- amorphous HfO<sub>2</sub> film on amorphous SiO<sub>2</sub>, interstitial O (charge 0; 3.4 Å into the amorphous HfO2 from the interface; nearest its centre are O at 0.0 Å, O at 1.4 Å and Hf at 2.2 Å) in a stack: PBEsol on HSE06 geometries (remark: atoms' shifts narrowly missed their lab check; one small model of the interface) defect-induced O 1s BE shift in the initial-state approximation (one atom, 1.4 Å from the defect center) 2.81 eV, defect-induced Hf 4f BE shift in the initial-state approximation (one atom, 2.2 Å from the defect center) 0.30 eV, defect-induced Hf 4f BE shift in the initial-state approximation (one atom, 2.3 Å from the defect center) -0.03 eV, defect-induced Hf 4f BE shift in the initial-state approximation (one atom, 2.4 Å from the defect center) -0.03 eV, defect-induced O 1s BE shift in the initial-state approximation (one atom, 2.5 Å from the defect center) -0.02 eV, defect-induced O 1s core-level binding energy shift (initial-state approximation, mean of 2 atoms at 2.6 Å from the defect centre, lower-valued of 2 groups there) -0.11 eV
- amorphous SiO<sub>2</sub> film on amorphous InGaZnO<sub>4</sub>, interstitial O (charge -2; 1.6 Å into the amorphous SiO2 from the interface; nearest its centre are O at 0.0 Å, Si at 1.6 Å and Si at 1.7 Å) in a stack: PBEsol on HSE06 geometries (remark: atoms' shifts narrowly missed their lab check; one small model of the interface; includes a wider rearrangement of the stack; atoms move off their sites) defect-induced initial-state O 1s binding-energy shift for one atom 3.4 Å from the defect center (2nd highest value among 3 site types at that distance) -0.73 eV, defect-induced chemical shift of the oxygen 1s binding energy (initial state, one atom, highest value among 3 environments at 3.4 Å from the defect centre) -0.52 eV, defect-induced Si 2p BE shift in the initial-state approximation (one atom, 3.4 Å from the defect center) -0.44 eV, defect-induced Zn 2p BE shift in the initial-state approximation (one atom, 3.5 Å from the defect center) -0.74 eV